Simulation summary

[ωB97M-V without VV10//ωB97X-D3(BJ)] gaseous Sc(SH), name: (sulfanyl)scandium (remark: not checked against measurements; a ground state's spin is unsure; spin-contaminated): isotropic static electronic polarizability = 17.6 Å^3